Computed values

| crystal | case | theory | remark | BE(O 1s) relative to E_vac of the surface prior to adsorption (single-line experimental calibration) [eV] | O 1s chemical shift referenced to the substrate's own O 1s line [eV] |
|---|---|---|---|---|---|
| α-cristobalite SiO2 (101) with silanol number αOH = 4.9 nm⁻² (single silanols) | surface O atom (bonded to H and Si, and to Al of the adsorbate; donating an H bond to Cl; level with the adsorbate-free surface's top heavy atom) beside the adsorbed product of the step Al-O-H* + HfCl4 → Al-O-HfCl3* + HCl (earlier: AlMe3 monomer binds at O-H and loses Me as CH4, then H2O replaces the grafted group's Me with OH, releasing CH4 (twice)), areal coverage of 0.61 per square nanometer | PBEsol ΔSCF on r²SCAN+rVV10 geometries | its lab check passed, but had no case like this; the product may have lower forms | 539.57 | 1.63 |